With RPBE//rev-vdW-DF2, we obtain for the reaction Mo(N(CH3)2)4* + H* → Mo(N(CH3)2)3* + HN(CH3)2* on Mo(110) (remark: this method puts whole depositions too far uphill) a reaction energy for separately adsorbed reactants and products of -1.62 eV.